Computed values

free-standing (100) slab of polar orthorhombic (Pca21) HfO2 with 6 cation layers, polar axis along c, 1×2 supercell, clean surfaces, 1 Be substituting for Hf in the outermost cation layer, 1 O vacancy, both per 51 Å² supercell / r²SCAN on r²SCAN+rVV10 geometries (remark: the same calculation in r2SCAN+rVV10 missed its lab check; the doped film is only metastable; the doped film is only metastable with the dopants in the middle; includes a rearrangement of a face with the dopants in the middle) / E_seg of Be from mid-film, negative = favorable -1.856 eV per Be
interstitial F at the coincidence interface of Al-terminated θ-CuAl2(001) with Ti(0001), interfacial solute density of one atom per 1.08 nm², 3:15 surface cells in coincidence at 15°, titanium layer strained by 0.1% and -3.6% / DFT-r2SCAN (remark: not checked against measurements; an idealized interface, with no sites tried inside the Ti; the partner has distorted; may depend strongly on the coverage; the host has moments that may be an artifact; the interface was relaxed in a higher electronic state; the conductor would break within itself first; the fracture surfaces are metastable) / surface segregation energy of an interstitial solute from bulk CuAl2 onto the CuAl2 fracture surface (< 0 when bound) -1.76 eV
AlH(CH3)2(ads) → AlH(CH3)(ads) + CH3(ads) on the Al-terminated (110) surface of Al3Ta at a N(CH3)2 precoverage of 3.6 nm⁻², supercell area of 1.4 nm² / harmonic transition-state theory on optB88-vdW//rev-vdW-DF2 (remark: the same calculation in rev-vdW-DF2 missed its lab check on clean surfaces' barriers; the layer rearranges into a higher form than its reference, and a lower one may exist; only an estimate, as no saddle converged) / log10 of the forward rate constant in s⁻¹ at 200 °C 11.1 / log10 of the forward rate constant in s⁻¹ at 300 °C 11.5 / log10 of the forward rate constant in s⁻¹ at 400 °C 11.7
Si(110), with one H on each top Si atom, then modified (added H: 4.8 per nm²), recoil ejection of H from the surface, kick along the outward normal to the H atom, which has 1 H-Si bond to the surface and is outermost, 1.25 nm² cell at 0 K / HSE06 on r²SCAN geometries (remark: the same calculation in r2SCAN missed its lab check on differences between elements' cohesive energies) / E_removal (neutral H to infinite separation, unrelaxed) 3.80 eV
*O3 → *O2 + *O on PF3*-precovered Ru(0001), 2.9 PF3* nm⁻², supercell area of 1.02 nm² / harmonic transition-state theory on rev-vdW-DF2 (remark: this method missed its lab check on clean surfaces' barriers; an adsorbed state may be short-lived; no saddle was found on the path) / base-10 logarithm of the per-site reverse rate constant in s⁻¹ at 300 °C and unit coverages -40.7
reactant complex (RC) of the protolysis Rh(NH2)3F3(g) + NH3(g) → Rh(NH2)4F2(g) + HF(g), in the doublet electronic state / ωB97M-V//ωB97X-D3(BJ) (remark: not checked against measurements; spin-contaminated) / relative enthalpy at 298 K (vs. separated reactants) -52.8 kJ/mol
SiC (F-43m), Si-site N at the Si core of the 90° Lomer dislocation, Burgers vector 1/2⟨110⟩, line along ⟨110⟩, glide plane (001), core structure: 5/7 ring, one defect per 12.3 Å of line / DFT-r2SCAN (remark: this method missed its lab check in Si; the crystal between the cell's cores is strongly sheared) / segregation energy to the dislocation for charge state +1, sign chosen so that positive means attraction 3.05 eV / segregation energy to the dislocation for charge state 0, sign chosen so that positive means attraction 2.82 eV
zinc blende Zn0.67Mg0.33O with Se on 4.17% of the anion sites, stress-free, one quasi-random Zn32Mg16O46Se2 cell / DFT-PBEsol (remark: not checked against measurements) / relative energy (wurtzite phase = 0) 20.5 meV per formula unit